Simulation summary

compound & symmetry & system & functional & remark & energy of substitution [eV] \\
\hline
Ga₂AlP₃ & Pm, #6 & point defect Sn_Al (site 1 of 2), 1 out of 4 & DFT-HSE06 & doubtful: it includes the strain energy of another functional's geometry & 2.60 \\
CsCl-type IrAl & - & point defect Pb_Ir, 1 out of 16 & PET-OMAD-S (machine-learned potential) & - & 5.10 \\